Q: What does DD-r²SCAN give for the boron interstitial in monoclinic hafnium oxide (net magnetization 0 μB (q = +3), 1 μB (q = +2), metastable geometry for q = +3) (remark: one charge is never the lowest (negative U); the host also self-traps holes; from an extrapolated curve; such barriers missed their lab check, and real ones can be far lower)?
A: The Marcus barrier for hole capture in charge state +2 is 0.83 eV.

Task: estimate the DD-r²SCAN result for a substitutional carbon impurity at the oxygen site in β-gallium oxide (C2/m) (at the O site with 3 Ga neighbors (average distance 1.91 Å), spin moment 0 μB in the +4 charge state and 1 μB in the +3 charge state, with the +4 charge state in a metastable structure) (remark: it has rearranged away from the named sites; one charge is never the lowest (negative U); an unsure charge correction; such barriers missed their lab check, and real ones can be far lower).
Answer: Marcus electron-capture barrier, q = +4 0.17 eV

Task: estimate the r²SCAN result for the silver interstitial in beta-silicon nitride (P6₃/m) (spin state with total moment 0 μB for defect charge +1 and 1 μB for defect charge 0) (remark: such barriers missed their lab check, and real ones can be far lower).
Answer: Marcus electron-capture barrier, q = +1 0.04 eV

Task: estimate the DD-r²SCAN result for a complex of a substitutional gold atom and the fluorine interstitial in diamond cubic silicon (Fd-3m) (spin state with total moment 0 μB for defect charge +2 and 1 μB for defect charge +1) (remark: it has rearranged away from the named sites; such barriers missed their lab check, and real ones can be far lower).
Answer: Marcus electron-capture barrier, q = +2 2.35 eV, classical activation energy for hole capture at charge +1, from the CC diagram 0.00 eV and Marcus barrier for hole capture in charge state +1 0.00 eV

Task: estimate the HSE result for a substitutional manganese impurity at the gallium site in alpha-gallium nitride (spin state with total moment 2 μB for defect charge +2 and 3 μB for defect charge +1) (remark: such barriers missed their lab check, and real ones can be far lower).
Answer: Marcus electron-capture barrier, q = +2 1.50 eV, classical activation energy for hole capture at charge +1, from the CC diagram 0.02 eV and Marcus barrier for hole capture in charge state +1 0.02 eV

Q: What does HISS give for a substitutional bismuth impurity at the silicon site in α-quartz silica (P3₂21) (spin state with total moment 1 μB for defect charge 0 and 0 μB for defect charge -1) (remark: one vibration describes it poorly; such barriers missed their lab check, and real ones can be far lower)?
A: The Marcus barrier for hole capture in charge state -1 is 0.94 eV.

Q: What does HISS give for a substitutional phosphorus impurity at the aluminum site in corundum (alumina) (spin state with total moment 0 μB for defect charge -2 and 1 μB for defect charge -3) (remark: one charge is never the lowest (negative U); the carrier changes its orbital on the way; such barriers missed their lab check, and real ones can be far lower)?
A: The Marcus electron-capture barrier, q = -2 is 0.07 eV.

Task: estimate the DD-r²SCAN result for a complex of a missing carbon atom and a missing carbon atom in 4H-silicon carbide (C_k–C_k site pair, M(q = 0) = 0 μ_B, M(q = -1) = 1 μ_B) (remark: such barriers missed their lab check, and real ones can be far lower).
Answer: Marcus electron-capture barrier, q = 0 0.17 eV and Marcus barrier for hole capture in charge state -1 2.16 eV